We ran r²SCAN on CsF6GaSn (space group P1) (-3.6% strain along [001], no Poisson relaxation) (remark: doubtful) and found that its lowest Γ-point phonon frequency excluding acoustic modes (imaginary reported as negative) is 29.27 cm-1.
When Pb4MgS5 (space group R-3m) (at 0.5 GPa) is calculated with r²SCAN, the lowest Γ-point phonon frequency excluding acoustic modes (imaginary reported as negative) is 32.88 cm-1.